With HSE06, we obtain for Zn$_3$Ga$_2$O$_6$ (R3m) a calculated band gap of 2.80 eV. Calculations on magnesium telluride (P4$_2$/mnm) (at 1.5 GPa) with HSE06 yield a calculated band gap of 3.42 eV. Measurements on MgTe (phase not stated) at ambient pressure find a band gap of 3.5 eV (approximate). Calculations on MgScNO (P4/mmm) (uniaxial [001] strain of -1.2%) with DD-RSH-CAM yield a calculated band gap of 2.37 eV. With HISS, we obtain for Cd$_6$Zn$_2$SSe$_7$ (P3m1) (+3% (0001) biaxial strain) a calculated band gap of 2.08 eV. Calculations on Li2ScGaTe4 (I-4) with DD-r2SCANH yield a calculated band gap of 2.64 eV. Calculations on ZnSnP2 (P-4m2) with HSEsol yield a calculated band gap of 1.24 eV. In the lab, ZnSnP2 (chalcopyrite, I-42d) shows a band gap of 1.66 eV (at Γ). With TPSSh, we obtain for In$_4$S$_4$TeSe (Imm2) (+4.5% shear, axes [010] and [001]) a calculated band gap of 2.33 eV. Calculations on CN (Pnnm) (-4.5% (010) biaxial strain) with r2SCAN yield a calculated band gap of 4.44 eV. Calculations on AcBr$_2$I (Cmcm) (uniaxial [010] strain of +2%) with HSE06 yield a calculated band gap of 3.79 eV. With LDA, we obtain for θ-manganese mononitride (+2.4% biaxial strain in (001), no Poisson relaxation) a calculated band gap of 0.00 eV. With HSE06, we obtain for GaAl$_4$BP$_6$ (Cm) a calculated band gap of 1.82 eV. With r2SCAN, we obtain for Ta$_4$WRu$_3$ (I4/mmm) a calculated band gap of 0.00 eV. Calculations on PtSi4C4Sn (P3m1) with PBEsol yield a calculated band gap of 0.00 eV. With HSE06, we obtain for TlGeGaF$_6$ (P3) a calculated band gap of 5.71 eV. Calculations on Hf$_2$ZrAl$_3$ (Cmmm) (in the unit cell of Hf$_2$ZrIn$_3$) with HISS yield a calculated band gap of 0.00 eV. With HSE06, we obtain for BaYNO (P4/mmm) a calculated band gap of 0.92 eV.